Calculated properties

Task: estimate the r2SCAN molecular dynamics result for one impact of a neutral 25 eV Ar atom on initially bare TiN(100), after 2.8 exchanges per nm² of N for 3 Cl (incident along the normal, aimed at a point 0.1 Å from the highest Ti atom, on a line that passes 0.10 Å from Ti at the top and 0.09 Å from N 1.9 Å below the top, slab at 0 K, at the moment of the greatest force on the projectile) (remark: one trajectory, not a mean).
Answer: force on the projectile 54.5 eV/Å, distance from the projectile to the nearest Ti atom 1.52 Å, depth of the projectile (below the host's highest atom, negative above it) -1.41 Å and kinetic energy of the projectile 4.90 eV

Task: estimate the r2SCAN molecular dynamics result for one impact of a neutral 25 eV Ar atom on Si(100)-(2×1), with one Cl on each dimer atom, after 6.8 exchanges per nm² of Cl for F (incident along the normal, aimed at a point 0.1 Å from the highest Si atom, on a line that passes 0.59 Å from F 1.5 Å above the top and 0.10 Å from Si at the top, slab at 0 K, at the moment of the greatest force on the projectile) (remark: one trajectory, not a mean).
Answer: force on the projectile 26.5 eV/Å, distance from the projectile to the nearest F atom 1.58 Å, depth of the projectile (below the host's highest atom, negative above it) -2.70 Å and kinetic energy of the projectile 12.52 eV

Q: What does r2SCAN molecular dynamics give for one impact of a neutral 25 eV Ar atom on initially bare monoclinic HfO2(-111), after adding 5.3 HF per nm² (incident along the normal, on a line that passes 1.68 Å from H 0.8 Å below the top and 1.51 Å from O 1.7 Å below the top, slab at 0 K, at the moment of the greatest force on the projectile) (remark: one trajectory, not a mean)?
A: The force on the projectile is 65.5 eV/Å, the distance from the projectile to the nearest Hf atom is 1.60 Å and the depth of the projectile (below the host's highest atom, negative above it) is 1.05 Å.